Computed values

a-InGaZnO₄ at a low density of 4.75 g/cm³, Zn atom (bonded to 5 O; 3.52 Å from the defect) at interstitial H (charge -1; as H on metal; nearest metals Ga at 1.6 Å, Ga at 3.3 Å, Zn at 3.5 Å, Zn at 3.5 Å and Ga at 3.6 Å) | r²SCAN (remark: not checked against measurements; a learned potential made the glass; usually not the lowest form at this charge; includes a lasting rearrangement of the glass; without the cell's charged background, about 0.2 eV higher per unit of positive charge; with the core hole its sign may differ) | initial-state Zn 1s binding-energy shift (relative to its element's mean in the defect-free film) 0.23 eV | initial-state Zn 1s binding-energy shift (relative to the same atom without the defect) -0.06 eV